Calculated properties

With N12, we obtain for tetragonal Ti3Ca4O10 (I4/mmm) an electron effective mass of 0.63 mₑ.